Task: estimate the r²SCAN result for Ag8 Ga7 O16 Zn1 (space group R$\bar{3}$m).
Answer: shear modulus μ 45 GPa and Young's modulus 123 GPa

Task: estimate the r²SCAN result for Hf3 Nb2 Sb3 (space group C2/m).
Answer: shear modulus μ 60 GPa and Young's modulus 157 GPa

Task: estimate the r²SCAN result for Lu12 N1 O41 P1 Zr11 (space group P1).
Answer: shear modulus μ 51 GPa and Young's modulus 133 GPa

Q: What does r²SCAN+rVV10 give for LiPdF6 (space group R-3)?
A: The shear modulus μ is 24 GPa and the Young's modulus is 58 GPa.